Calculated properties

PBEsol+DMFT gives Mn2Pd3Cu (P4/mmm, no. 123) a maximum dynamically screened moment of a d shell in the paramagnetic state of 3.905 μ_B and a largest instantaneous d-shell moment m_inst of 4.001 μ_B.

SevenNet-l3i5 (machine-learned potential) predicts that ScMnPt2 (I4/mmm, no. 139) (on the lattice of TiMnPt2) has a lowest Γ-point phonon frequency excluding acoustic modes (imaginary reported as negative) of 92.98 1/cm.

PBEsol gives ordered Ca0.25Sr0.75S (P4/mmm, no. 123) a volume per atom of 25.7 A^3/atom.

r2SCAN gives Au2CdHfSe2Te2 (Fmm2, no. 42) an E_form of -0.45 eV/atom.

HSE06 gives Al2Sc3N5 (C2/m) a theoretical Eg (direct) of 2.580 eV.

HSE06 predicts that LiCaYF6 (P3, no. 143) has a lowest Γ-point phonon frequency excluding acoustic modes (imaginary reported as negative) of 113.0 1/cm.

HSE06 predicts that BaMg2Se2S (Imm2) has a Γ-point frequency of the computational cell's topmost phonon branch of 309.2 1/cm and an E_mix (ref. BaMg2S3 and BaMg2Se3, both Immm) of 1.760 meV/atom.

TASK gives PbSn (R-3m, no. 166) a theoretical E_gap of 0.00 eV.